Calculated properties

## cubic WMoIrAl (space group F-43m, cubic)
RPA@r2SCAN results
energy of formation: -0.26 eV/atom

## tetragonal W2Ti2GeSi7 (space group P4mm, tetragonal)
PBEsol results
energy of formation: -0.44 eV/atom

## tetragonal W2Ni (space group I4/mcm, tetragonal)
MS-PBEl results
energy of formation: 0.08 eV/atom

## rhombohedral Na2Li2CaP2 (space group R-3m, rhombohedral)
LDA results
remark: doubtful: it includes the strain energy of another functional's geometry
energy of formation: -0.73 eV/atom

## hexagonal Ti2PtLiIn2 (space group P-6m2, hexagonal)
HSE06 results
energy of formation: -0.38 eV/atom

## hexagonal BaAu2 (space group P6/mmm, hexagonal)
mBEEF results
energy of formation: -0.89 eV/atom

## Pb4CdS3Se2 (space group I4mm)
PET-MAD-S 1.6 (machine-learned potential) results
energy of formation: -0.68 eV/atom

## orthorhombic K4Br2IClF4 (space group Amm2, orthorhombic)
r²SCAN results
energy of formation: -2.02 eV/atom

## hexagonal K4Na2AsSb (space group P-6m2, hexagonal)
PBEsol results
energy of formation: -0.40 eV/atom

## Cs2RbIrCl6 (space group Fm-3m)
MACE-MPA-0 (machine-learned potential) results
energy of formation: -1.53 eV/atom

## hexagonal Sc3AgAl3Ge2 (space group P-62m, hexagonal)
r²SCAN results
energy of formation: -0.62 eV/atom

## Sc3AlN (space group P63/mmc)
LDA results
energy of formation: -1.20 eV/atom